crystal  space group  theory  remark  result
cubic CeCs2I6Li  Fm-3m, no. 225  r2SCAN+U  -  Cs 5p orbital occupancy per atom 6.0; DOS-weighted average of E − E_VBM over occupied Cs 5p states -8.00 eV; Ce 5d orbital occupancy per atom 1.8; Ce 4f orbital occupancy per atom 1.2; DOS-weighted average of E − E_VBM over occupied Ce 4f states -0.10 eV; I 5p orbital occupancy per atom 5.5
monoclinic AuBaPtSb2  P21/m, no. 11  r2SCAN+rVV10  -  D(E_F) with spin-orbit interaction 0.48 per eV per atom
tetragonal I5KSn2  I4/mcm, no. 140  r2SCAN+rVV10  -  E_above_hull 4 meV per atom; E_coh per atom 2.70 eV/atom; crystal density 5.02 g/cm3; E_form (SOC) -0.796 eV/atom
cubic Cs2F6RbRu  Fm-3m, no. 225  DFT (r2SCAN)  -  electron band mass 14.00 m₀
orthorhombic Rh2ZnZr2  Immm, no. 71  DFT (r2SCAN)  -  absorption cross section per unit volume of a small sphere in water from 400 to 700 nm 13 μm²/μm³; absorption cross section per unit volume of a small sphere in water from 700 to 1350 nm 5.2 μm²/μm³
monoclinic Er2K3O6Sm  C2/m, no. 12  hybrid DFT (HSE06)  4f levels left out  calculated bandgap 5.48 eV
orthorhombic RhSn4Sr  Cmcm, no. 63  DFT (r2SCAN)  -  lightness (L*) 83; color coordinate a* 1; yellowness (b*) 4; CIELAB chroma 4
ScRh4ZnAl2  P4/mmm  DFT (r2SCAN)  -  Sc 3d contribution to N(E_F) in states per eV per Sc atom 0.11; Rh 4d contribution to N(E_F) in states per eV per Rh atom 0.22; Zn 3d contribution to N(E_F) in states per eV per Zn atom 0.012; Al 3p contribution to N(E_F) in states per eV per Al atom 0.10
Hf3NbGa2  Cmmm  DFT (r2SCAN)  -  D(E_F) with spin-orbit interaction 0.68 per eV per atom
orthorhombic Mn4NbV3  Pmmm, no. 47  DFT (r2SCAN)  -  bare intraband plasma frequency ħω_p 4.77 eV; minimum unscreened ħω_p over polarizations 4.40 eV; lowest bulk plasmon energy 11.22 eV; solar absorptance at zero transmittance 45 %; visible light transmittance of a 10 nm film 24 %; hyperbolic window width 0.00 eV
tetragonal BaCa5Zn4  P4/mmm, no. 123  DFT (r2SCAN)  -  absorptive part of the interband relative permittivity at 3 eV 4.7; absorptive part of the interband relative permittivity at 5 eV 3.1
monoclinic Fe2LuO4  Pm, no. 6  r2SCAN+U  -  effective mass of holes in the a direction 2.2 m₀; hole eff. mass (b direction) 31 m₀
Y4Ni3Si  Pmm2  DFT (r2SCAN)  -  bulk modulus K 80 GPa
hexagonal CaCu2Sn  P63/mmc, no. 194  DFT (r2SCAN)  -  ΔE_f -0.26 eV/atom
TiV5Mn4  P4/mmm  DFT (r2SCAN)  may be wrong, to judge by measurements  magnetic ordering (Curie) temperature 2460 K; mean-field ordering temperature 3610 K; asymptotic Curie temperature -6330 K
monoclinic As3BrO6Pb2  P21/m, no. 11  DFT (r2SCAN)  -  shear modulus μ 13.4 GPa; Young's modulus E 34.8 GPa; transverse contraction ratio 0.30; crystal density 5.87 g/cm3; bulk modulus under hydrostatic loading 24.8 GPa; universal anisotropy 2.3
Rb2GaTe3O12  R-3m  hybrid DFT (HSE06)  -  maximum absolute site-projected moment within O spheres 0.14 μ_B
orthorhombic Ba2F5  Ibam, no. 72  DFT (r2SCAN)  -  shortest F–F distance 2.46 Å; d_NN(Ba–F) 2.61 Å
AgVTeO5  P21/c  DFT (r2SCAN)  -  electric field gradient V_zz at Te -46.6 ×10²¹ V/m²; η of the EFG at Te 0.30
rhombohedral Co3RuSc2  R-3m, no. 166  DFT (r2SCAN)  -  lightness (L*) 82; color coordinate a* -1; yellowness (b*) -1; CIELAB chroma 1
trigonal Ga2MgSc3  P-3m1, no. 164  DFT (r2SCAN)  -  average Bader charge of Sc 1.28 e; average Bader charge of Mg 0.99 e; average Bader charge of Ga -2.41 e
tetragonal Ni3Pt  I4/mmm, no. 139  DFT (r2SCAN)  -  Ni 3d orbital occupancy per atom 8.8; occupied Ni 3d band centre relative to E_F -2.22 eV; Pt 5d orbital occupancy per atom 9.0; occupied Pt 5d band centre relative to E_F -4.04 eV
orthorhombic Ir2PdY3  Cmmm, no. 65  DFT (r2SCAN)  -  reflectance at 450 nm 37 %; reflectance at 550 nm 48 %; reflectance at 633 nm 60 %; reflectance at 650 nm 62 %
orthorhombic CuMgZn3  Cmcm, no. 63  DFT (r2SCAN)  -  absorption cross section per unit volume of a small sphere in water from 400 to 700 nm 9.2 μm²/μm³; absorption cross section per unit volume of a small sphere in water from 700 to 1350 nm 2.1 μm²/μm³
Y2MgZn7  P-4m2  DFT (r2SCAN)  -  hyperbolic window width 0.00 eV; mean imaginary dielectric constant ε₂ due to interband transitions at wavelengths of 800 to 2500 nm 29
hexagonal Al3CuHf2  P63/mmc, no. 194  DFT (r2SCAN)  -  ΔE_f -0.50 eV/atom
monoclinic Ag3Br2F6Pb  C2/m, no. 12  DFT (r2SCAN)  -  mean atomic volume 18.5 A^3/atom
monoclinic BiF7Rb2  C2/c, no. 15  hybrid DFT (HSE06)  -  calculated bandgap 4.31 eV
monoclinic Cs3P2  C2/c, no. 15  r2SCAN+rVV10  -  mean atomic volume 37.3 A^3/atom
orthorhombic GaHf2Pd  Amm2, no. 38  DFT (r2SCAN)  -  average Bader charge of Hf 1.42 e; average Bader charge of Pd -1.65 e; average Bader charge of Ga -1.18 e
K3DyY2O6  C2/m  DFT (r2SCAN)  -  effective mass of holes in the a direction 1.7 m₀; hole eff. mass (b direction) 1.8 m₀; effective hole mass along the ab-plane normal 7.0 m₀
monoclinic CCo2GeSnY2  Cm, no. 8  DFT (r2SCAN)  -  occupied C 2p band centre relative to E_F -4.22 eV